| compound | case | theory | remark | result |
|---|---|---|---|---|
| reaction MoCp(CO)2(NO)* + H* → Mo(CO)2(NO)* + CpH* on Mo(111) | - | harmonic transition-state theory on rev-vdW-DF2 | this method missed its lab check on barriers; an adsorbate's ring lies on the surface, and has nearly left its metal; the saddle is only one stage's, and another may be higher; DFT didn't follow the whole path | lg(k$_f$/s⁻¹) at 200 °C, site-normalised, unit coverages -2.7; lg(k$_f$/s⁻¹) at 300 °C, site-normalised, unit coverages 0.1; lg(k$_f$/s⁻¹) at 400 °C, site-normalised, unit coverages 2.0 |
| elementary step Al(CH$_3$)$_3$* → Al(CH$_3$)$_2$* + CH$_3$* on the Rh(111) surface precovered by acetylacetonate (1.3 per nm²) | 1.57 nm² cell, acac: acetylacetonate | harmonic transition-state theory on rev-vdW-DF2 | this method missed its lab check on clean surfaces' barriers; may be too fast, as any rise to the separated fragments isn't counted | 200 °C forward rate constant, log10(k/s⁻¹) 12.8; 300 °C forward rate constant, log10(k/s⁻¹) 12.8; 400 °C forward rate constant, log10(k/s⁻¹) 12.7; log10 of the reactive sticking coefficient at 300 °C, neglecting site blocking by the layer 0.0 |
| surface reaction (CH3)2NNH2* → CH3N(CH2)NH2* + H* over Ru(0001) at a Me-amd coverage of 3.1 per nm² | 1.59 nm² cell, Me-amd: N,N'-dimethylacetamidinate | harmonic transition-state theory on r2SCAN+rVV10//rev-vdW-DF2 | the same calculation in rev-vdW-DF2 missed its lab check on clean surfaces' barriers; may be too fast, as any rise to the separated fragments isn't counted | 200 °C forward rate constant, log10(k/s⁻¹) 8.0; 300 °C forward rate constant, log10(k/s⁻¹) 8.8; 400 °C forward rate constant, log10(k/s⁻¹) 9.4 |
| the reaction N(CH3)2* → CH3NCH2* + H* on Si-terminated NbSi2(10-12) precovered with 13.7 Si per nm² | 1.53 nm² cell | harmonic transition-state theory on rev-vdW-DF2 | this method missed its lab check on clean surfaces' barriers; the surface itself rearranges; the layer rearranges into a higher form than its reference, and a lower one may exist; the layer has a lower arrangement that the search missed | 200 °C forward rate constant, log10(k/s⁻¹) 1.0; 300 °C forward rate constant, log10(k/s⁻¹) 3.0; 400 °C forward rate constant, log10(k/s⁻¹) 4.5 |